Calculated properties

8H-SiC, (11-20) surface plane, SiC termination above SiC
functional: r²SCAN
perpendicular relaxation of the outermost silicon atoms away from the slab's central plane: -0.24 Å
perpendicular relaxation of the outermost carbon atoms away from the slab's central plane: -0.02 Å

MgHfZn4 (space group P6/mmm), (0001) surface plane, half a plane of Mg termination above 2 Zn
functional: r²SCAN
perpendicular relaxation of the outermost magnesium atoms away from the slab's central plane: -0.22 Å